First-principles data

At the r2SCAN+rVV10 level, LaGdO2Br2 in P4mm shows an enthalpy of formation of -3.3 eV/atom.

According to DFT (r2SCAN), Sc3Se2Si in #15 has an enthalpy of formation of -1.5 eV/atom.

According to DFT (r2SCAN), a random alloy of Sc0.5Zr0.5Ni2Sn in #225 has an enthalpy of formation of -0.5 eV/atom.

According to DFT (r2SCAN), a random alloy of Gd0.25Y0.75NbO4 in #15 has an enthalpy of formation of -3.5 eV/atom.

According to DFT (r2SCAN), a random alloy of BP0.238As0.762O4 in I-4 has an enthalpy of formation of -2.0 eV/atom.

At the r2SCAN+rVV10 level, CaIrSiSr in #160 shows an enthalpy of formation of -0.6 eV/atom.

At the DFT (r2SCAN) level, iridarsenite (IrAs2) in P21/c shows an enthalpy of formation of -0.6 eV/atom.

According to r2SCAN+U+rVV10, InVI4 in C2/m has an enthalpy of formation of -0.6 eV/atom.